Computed values

According to CHGNet 0.3.0+D3(BJ) (machine-learned potential), O3 Pb1 Zr1 (No. 38) (-1.5% strain applied along the [001] axis) has an E_strained − E_unstrained of 0.933 meV/atom and a uniaxial normal stress (compression negative) of -1.351 GPa.